Computed values

When Cr_Si at the C core of the 90° Shockley partial dislocation in SiC [F-43m, cubic] (Burgers vector 1/6⟨112⟩, line along ⟨110⟩, glide plane (111), core structure: glide set, with the double-period reconstruction, one defect per 12.3 Å of line) is calculated with HSE06 on r2SCAN geometries (remark: not checked against measurements), the thermodynamically stable defect charge state at the core, midgap Fermi level is 0.00 e, the most stable charge state in the bulk with the Fermi level at mid-gap is 0.00 e, the core-site defect level (0/-1) above bulk E_v is 1.75 eV and the charge transition level ε(+1/0) in the bulk, relative to the VBM is 0.12 eV.